DFT results

Formula & Functional & Result \\
\hline
Σ35 (513)[11-2] symmetric tilt grain boundary in L12 Al3Sc & r2SCAN & shortest aluminum-aluminum distance 2.59 angstrom; nearest-neighbour Al–Sc spacing (minimum) 2.73 angstrom; shortest scandium-scandium distance 2.87 angstrom \\
Σ75 (7-51)[11-2] symmetric tilt grain boundary in CsCl-type RuAl & r2SCAN & shortest aluminum-aluminum distance 2.68 angstrom; nearest-neighbour Al–Ru spacing (minimum) 2.34 angstrom; shortest ruthenium-ruthenium distance 2.39 angstrom \\